| compound | case | functional | remark | isotropic part of the ¹⁷O hyperfine tensor [MHz] | ¹⁷O anisotropic HFCC A_aniso (A∥ = A_iso + 2A_aniso) [MHz] | CQ(¹⁷O) [MHz] | local spin population from Voronoi analysis [electrons] |
|---|---|---|---|---|---|---|---|
| corundum (aluminum oxide) | vacancy-Hf pair (VAl–HfAl), charge +2, spin 2, about C1 symmetry, nucleus: O with 3 Al at 1.89 to 1.96 Å, 3.22 Å from the atom with the most spin | PBEsol on HSE06 geometries | the ground state is unsure | -7.22 | -24.0 | -9.49 | 0.639 |